crystal	case	theory	remark	result
α-quartz SiO2(0001) with 9.7 geminal silanols per nm²	etch step (*O)2SiF(OH) + HF(g) + NH3(g) → (*O)2SiF2 + H2O(g) + NH3(g) (HF replacing OH, with NH3 as the proton's relay), 1.44 nm² cell	rev-vdW-DF2//r²SCAN+rVV10	not checked against measurements; a lower adsorbed state, with the proton already passed, may exist; a proton is already shared or passed in the adsorbed state	energy change on co-adsorbing the two unreacted molecules (negative means bound) -1.28 eV
GaN(0001), with three F for every four top Ga atoms	etch step *GaF2 + *N + HF(g) + HF(g) → *GaF2-F + *N-H + HF(g) (HF splitting its H-F bond over GaF2 and N, with a second HF as the proton's relay), 1.05 nm² cell	r²SCAN+rVV10	not checked against measurements; the polar slab has an unscreened field	total co-adsorption energy of the two molecules in the initial state, negative for binding -2.60 eV
β-Si3N4(0001) (F: 6.0 nm⁻², NH: 6.0 nm⁻²)	etch step (*N)2(*NH)SiF + HF(g) + HF(g) → (*N)2SiF2···*NH2 + HF(g) (HF adding across the Si-N back bond (to *NH), with a second HF as the proton's relay), simulation cell of 1.50 nm²	r²SCAN+rVV10	not checked against measurements	energy change on co-adsorbing the two unreacted molecules (negative means bound) -0.77 eV; overall reaction energy (isolated reactants to isolated products) 0.14 eV; reaction energy from separated reactants to adsorbed products -0.31 eV; desorption energy of the gas-phase product 0.45 eV
OH/H-terminated Si(100)-(2×1), one OH and one H per dimer, with the OH groups all on one side of the row	etch step (*Si)2(*SiH)Si(OH) + HF(g) + HF(g) → (*Si)(*SiH)SiF(OH) + *SiH + HF(g) (HF breaking the Si-Si back bond, with a second HF as the proton's relay), surface area of 1.18 nm² per cell	ωB97M-V//r²SCAN+rVV10 with a CCSD(T) cluster correction	not checked against measurements	total co-adsorption energy of the two molecules in the initial state, negative for binding -1.27 eV; overall reaction energy, separated reactants to separated products -0.90 eV; reaction energy from the separated reactants to the adsorbed products, before desorption -1.15 eV; E_des of the gaseous product 0.25 eV
Si0.5Ge0.5(100)(2×1) with one H per dimer atom	etch step (*Ge)(*GeH)(*Si)SiH + HF(g) + H2O(g) → (*Ge)(*GeH)(*Si)SiF + H2(g) + H2O(g) (HF replacing H, with H2O as the proton's relay), initial first coordination shell of one Si: H, Si, Ge and Ge at 1.49, 2.36, 2.40 and 2.45 Å respectively, in-plane cell area 1.22 nm²	ωB97M-V//r²SCAN+rVV10 with a CCSD(T) cluster correction	not checked against measurements; one random arrangement of the alloy	total co-adsorption energy of the two molecules in the initial state, negative for binding -0.66 eV; overall reaction energy, separated reactants to separated products -0.93 eV; reaction energy from the separated reactants to the adsorbed products, before desorption -1.34 eV; energy required to desorb both product molecules into the gas phase 0.41 eV
hydroxylated monoclinic ZrO2(-111), with 4.5 bridging OH per nm²	etch step *Zr + *OH + HF(g) + H2O(g) → *Zr-F + H2O(g) + H2O(g) (HF turning OH into H2O, with H2O as the proton's relay), surface area of 1.33 nm² per cell	ωB97M-V//r²SCAN+rVV10	not checked against measurements	total co-adsorption energy of the two molecules in the initial state, negative for binding -2.07 eV; overall reaction energy, separated reactants to separated products -0.47 eV; reaction energy from the separated reactants to the adsorbed products, before desorption -2.28 eV; energy required to desorb both product molecules into the gas phase 1.81 eV
amorphous InGaZnO4 with an OH coverage of 6.9 nm⁻²	etch step *In + *OH + HCl(g) + H2O(g) → *In-Cl + H2O(g) + H2O(g) (HCl turning OH into H2O, with H2O as the proton's relay, with its Cl going to In), surface area of 1.16 nm² per cell	ωB97M-V//r²SCAN+rVV10	not checked against measurements; one patch of a glass that a learned potential made; the surface is metastable, as it has a lower form	total co-adsorption energy of the two molecules in the initial state, negative for binding -0.87 eV; overall reaction energy, separated reactants to separated products -1.08 eV; reaction energy from the separated reactants to the adsorbed products, before desorption -2.02 eV; energy required to desorb both product molecules into the gas phase 0.94 eV
amorphous Al2O3 with an OH coverage of 7.2 nm⁻²	etch step *Al + *OH + HCl(g) + H2O(g) → *Al-Cl + H2O(g) + H2O(g) (HCl turning OH into H2O, with H2O as the proton's relay), surface area of 1.11 nm² per cell	HSE06-D3(BJ)//r²SCAN+rVV10	not checked against measurements; one patch of a glass that a learned potential made; the surface is metastable, as it has a lower form	total co-adsorption energy of the two molecules in the initial state, negative for binding -1.41 eV
Ge(110) with a monolayer of H (one on each outermost Ge atom)	etch step (*Ge)(*GeH)2GeH + HF(g) + H2O(g) → (*Ge)(*GeH)GeHF + *GeH2 + H2O(g) (HF breaking the Ge-Ge chain bond, with H2O as the proton's relay), simulation cell of 1.36 nm²	rev-vdW-DF2//r²SCAN+rVV10	not checked against measurements	energy change on co-adsorbing the two unreacted molecules (negative means bound) -0.65 eV; overall reaction energy (isolated reactants to isolated products) 0.60 eV; reaction energy from separated reactants to adsorbed products 0.33 eV; desorption energy of the gas-phase product 0.26 eV
chlorine-covered rutile TiO2(110) with 2.6 on-top and 2.6 bridge-site Cl atoms per nm²	etch step *TiCl2 + *O + HF(g) + HF(g) → *TiCl2-F + *O-H + HF(g) (HF splitting its H-F bond over TiCl2 and O, with a second HF as the proton's relay), before the step, one Ti at the site has bonded neighbors O at 1.83, 1.84, 1.96, 2.01 Å and Cl at 2.47, 2.50 Å, simulation cell area 1.15 nm²	ωB97M-V//r²SCAN+rVV10	not checked against measurements; includes the strain of a crowded layer; sensitive to the slab's thickness	total co-adsorption energy of the two molecules in the initial state, negative for binding -1.78 eV